Simulation summary

thoreaulite (Ta$_2$SnO$_6$), (010) biaxial strain, ε = -4.5%
functional: PET-OMAD-S (machine-learned potential)
energy relative to the unstrained structure: 30.74 meV/atom
half-trace of the in-plane stress tensor (compression negative): -8.797 GPa